Calculated properties

Calculations on interstitial H near the interface of amorphous ZrO2 on amorphous Al2O3 (2.2 Å into the amorphous Al2O3 from interface 1, bonded to 1 O at charge +1, bonded to 1 Al at charge -1) with r2SCAN meta-GGA (remark: one site in one model; a metastable level in HSE06; the H stays a proton, with its electrons on the stack's own atoms; the same calculation in HSE06 missed its lab check) yield a trap energy ET − EV for the +1/0 transition, with respect to the a-ZrO2 valence band of 3.95 eV and a trap energy ET − EV for the 0/-1 transition, with respect to the a-ZrO2 valence band of 2.72 eV.